{"compound": "Ruddlesden-Popper form of Sr5Ti4O13", "system": "stress-free, space group Ccce", "method": "r2SCAN+rVV10", "remark": "not checked against measurements", "average length of the bonds to strontium [Å]": 2.712, "shortest nearest-neighbour bond length at Sr sites [Å]": 2.474, "CN_eff(Sr)": 10.6, "maximum Sr displacement from the ideal position [Å]": 0.02, "average length of the bonds to titanium [Å]": 1.951, "shortest nearest-neighbour bond length at Ti sites [Å]": 1.945}
{"compound": "Ruddlesden-Popper Sr4Ti3O10 with 2 Al for Ti and 1 O vacancy in 2 formula units", "system": "lowest arrangement found, stress-free, space group Amm2", "method": "r2SCAN+rVV10", "remark": "not checked against measurements", "average length of the bonds to strontium [Å]": 2.683, "shortest nearest-neighbour bond length at Sr sites [Å]": 2.403, "CN_eff(Sr)": 9.9, "maximum Sr displacement from the ideal position [Å]": 0.06, "average length of the bonds to titanium [Å]": 1.951, "shortest nearest-neighbour bond length at Ti sites [Å]": 1.901}
{"compound": "Ruddlesden-Popper Sr3Ti2O7", "system": "(001) film at +3% biaxial strain, space group Cmc21", "method": "r2SCAN+rVV10", "remark": "not checked against measurements", "average length of the bonds to strontium [Å]": 2.696, "shortest nearest-neighbour bond length at Sr sites [Å]": 2.449, "CN_eff(Sr)": 9.2, "maximum Sr displacement from the ideal position [Å]": 0.14, "average length of the bonds to titanium [Å]": 1.953, "shortest nearest-neighbour bond length at Ti sites [Å]": 1.890}
{"compound": "Ruddlesden-Popper form of Sr2ZrO4", "system": "P42/ncm phase, (001) film, biaxial strain of 0%", "method": "r2SCAN+rVV10", "remark": "not checked against measurements", "average length of the bonds to strontium [Å]": 2.614, "shortest nearest-neighbour bond length at Sr sites [Å]": 2.400, "CN_eff(Sr)": 6.3, "maximum Sr displacement from the ideal position [Å]": 0.14, "average length of the bonds to zirconium [Å]": 2.090, "shortest nearest-neighbour bond length at Zr sites [Å]": 2.070}